First-principles data

Q: What does DFT-r2SCAN give for strontium platinum zinc germanide (Sr2Pt4ZnGe3) (P-4m2, tetragonal)?
A: The average Bader volume per Sr atom is 17.6 Å3, the average Bader volume per Pt atom is 24.4 Å3, the average Bader volume per Zn atom is 13.8 Å3 and the average Bader volume per Ge atom is 16.5 Å3.